W (wolfram) [Im-3m, no. 229], atomic oxygen adsorbed on the (110) surface, surface: vicinal (5 4 -1), unreconstructed, step direction: [1-11], terrace width: 11.6 Å, coverage: 1 O per 8.2 Å of step, site: terrace center, W neighbors: 3 (terrace) | PBEsol (remark: converged only to about 0.04 eV) | work-function shift Δφ with respect to the clean surface -0.04 eV
Cu (copper) [Fm-3m, no. 225], zinc impurity atom on the (111) facet, unreconstructed stepped (332) surface, 11.7 Å wide terraces, close-packed B steps with triangular microfacets, decorated with one Zn adatom every 7.6 Å along the edge | PBEsol (remark: converged only to about 0.04 eV) | work-function shift Δφ with respect to the clean surface -0.08 eV